DFT results

Si: the Si(001) surface with 1 As, 2 P and 2 H added, structure 16ea17 was studied in PBEsol, where its energy change from the start equals -1.26 eV.
Within PBEsol, HfO2: the (−111) surface of monoclinic HfO2 with 2 F and 2 H added, and 1 O removed, structure 392f44 is found to have an energy change from the start of -1.87 eV.